DFT results

At the PBEsol level, trigonal Mg-Hf-Ni-Al compound MgHf2Ni4Al in P-3m1, #164 shows a V/N of 14.4 Å^3/atom.
According to r2SCAN+rVV10, the (100) surface plane of orthorhombic ZrTa2C (zirconium tantalum carbide) in Cmmm, #65 (d_slab = 9.6 Å) has a vacuum work function of 4.55 eV.
At the WC level, a slab model of the (110) surface of Mg-Ir-Zn compound MgIrZn (~9 Å thick) shows a DOS near E_F (about ±0.2 eV) of 0.592 states/eV per atom.
According to PET-MAD-S 1.6 (machine-learned potential), tetragonal Mo-W-Pt compound Mo2WPt12 in I4/m, #87 has an elastic modulus C44 of 132.9 GPa, a maximum phonon frequency at Γ (simulation cell) of 185.5 cm-1, a mixing enthalpy with respect to I4/m MoPt4 and I4/m WPt4 of 0.415 meV atom⁻¹, a ν_H of 0.310, a polycrystalline longitudinal sound velocity of 4.471 km s⁻¹ and a shear sound speed (polycrystalline) of 2.347 km s⁻¹.
According to TPSS, In substituting for Cu in CuBC4N4 in P-43m (1 in 4) has a theoretical widest band gap in the vicinity of the Fermi level of 2.472 eV and a theoretical electronic gap between occupied and empty levels of 0.000 eV.
According to MACE-MPA-0 (machine-learned potential), the (110) surface plane of tetragonal Zr-Pt-Cu compound Zr4PtCu in P4/mmm, #123 (d_slab = 4.6 Å) has a surface energy σ of 1.48 J m-2.
According to PBEsol, triclinic La4 S5 Se1 Te2 in P1, #1 has a mixing enthalpy with respect to P1 La4Se3S5 and P1 La4Te3S5 of 17.25 meV atom⁻¹.
According to LDA, monoclinic O6 Si2 W1 in C2/c, #15 (remark: doubtful: it includes the strain energy of another functional's geometry) has an enthalpy of formation of -2.79 eV per atom.